Simulation summary

monoclinic hafnium oxide, beryllium dopant on a hafnium site, charge -2, atom: Hf with 7 O at 2.02 to 2.28 Å and 1 Be at 2.61 Å, 2.6 Å from the defect by r2SCAN ΔSCF (remark: such values missed their lab check, which had only other elements; the frozen core may make Hf's shifts 10 to 20% too large) => Hf 4f XPS chemical shift relative to the defect-free host -0.34 eV, initial-state component of the hafnium 4f XPS chemical shift, referenced to the defect-free host -0.33 eV, final-state term of the Hf 4f CLS (referenced to the defect-free bulk) -0.01 eV
aqueous cleavage of the Hf-O bond of Hf(OH)3-OAl(OH)2(H2O) (a cluster model of doped or mixed HfO2) by F⁻, 1 M etchant, 3 more waters treated explicitly, bond from the metal to the incoming group forms first by ωB97M-V/SMD//B3LYP-D4 (remark: this method missed its lab check; includes the metal's uptake of water; the metal may hold too few waters; forms with a further bridge, which can be much lower, were left out) => Gibbs free energy of the reactant complex relative to the separated reactants at 25 °C -70.0 kJ mol⁻¹, free energy of the Hf–F bond-forming transition state TS1 relative to the isolated reactants at 25 °C -31.4 kJ mol⁻¹, ΔG(separated reactants → intermediate) at 25 °C, with the bond still intact and a new ligand other than water on the metal -100.1 kJ mol⁻¹, ΔG‡(TS2) with respect to the separated reactants for Hf–O bond scission at 25 °C -43.1 kJ mol⁻¹, Gibbs energy ΔG of the post-reactive complex relative to the reactants at infinite separation (25 °C) -88.0 kJ mol⁻¹
Σ59 (553)[1-10] symmetric tilt grain boundary in rock-salt MgO by r2SCAN meta-GGA => minimum Mg-Mg distance 2.61 Å, shortest Mg–O separation 1.91 Å, minimum O-O distance 2.65 Å
amorphous InGaZnO4, O atom (bonded to 2 In, 1 Ga and 1 Zn; 3.28 Å from the defect) at an O vacancy holding one H (charge -1; as H on metal; the missing O was bonded to 2 In and 1 Ga; nearest metals In at 1.9 Å, In at 2.5 Å, Ga at 3.1 Å, Ga at 3.7 Å and Ga at 3.8 Å) by LAK on r2SCAN geometries (remark: such values missed their lab check; a learned potential made the glass; it may ionize in a larger cell; metals trap two of the electrons, and in HSE06 such forms are almost never as stable as charge +1; the sign means little, as η is near 1) => ¹⁷O quadrupolar coupling constant C_Q -2.81 MHz
α-cristobalite SiO2(101) with 4.9 single Si-OH groups per nm², reaction Hf-O-H* + HfCl4 → Hf-O-HfCl3* + HCl (next cycle's ligand exchange; following O-H* + HfCl4 → O-HfCl3* + HCl and then O-HfCl3* + H2O → O-HfCl2(OH)* + HCl and then O-HfCl2(OH)* + H2O → O-HfCl(OH)2* + HCl and then O-HfCl(OH)2* + H2O → O-Hf(OH)3* + HCl; the grafted Hf is bonded to one O and one OH of the surface), lateral cell area of 1.63 nm² by r2SCAN+rVV10 => d(H–Cl) at the TS (bond formed) 1.33 Å, d(Hf–O) at the TS (bond formed) 2.02 Å, transition-state interatomic distance of the O–H bond broken in the reaction 1.76 Å, transition-state interatomic distance of the Hf–Cl bond broken in the reaction 2.75 Å, lower bound on the imaginary frequency of the transition state 185 cm^-1
bare Ru(0001), bis(ethylcyclopentadienyl)ruthenium adsorbed on a full inhibitor layer of bis(dimethylamino)dimethylsilane (bound by SiMe2(NMe2)2 → SiC6H17N2* + ½ H2; 1.9 per nm²), 1.57 nm² cell by transition-state theory on rev-vdW-DF2//r2SCAN+rVV10 (remark: not checked against measurements; with estimated vibrations) => log10 of the rate constant for non-dissociative desorption in s⁻¹ at 150 °C 11.9
Mo (bcc) sigma-5 (310)[001] symmetric tilt boundary containing Cu, one impurity atom per 0.78 nm² by r2SCAN meta-GGA (remark: not checked against measurements) => solute segregation energy at the fracture surface, lowest-energy site of both surfaces, relative to a substitutional site in bulk Mo (negative means attraction to the surface) -1.63 eV
pristine (0001) face of the α polymorph of Al2O3, ordered monolayer of the phosphonic acid C11H25O3P (R-PO(OH)2 → RPO3H* + H*, R = undecyl, H* on a surface anion), molecular coverage 5.11 nm⁻², 1 per periodic cell by r2SCAN+rVV10 on rev-vdW-DF2 geometries (remark: this kind of calculation missed its lab check; such changes were mostly too negative; protons moved, so the layer isn't quite the equation's product; includes a rearrangement of the surface) => ΔWF upon coating (vacuum-level offset, band bending not included) 0.00 eV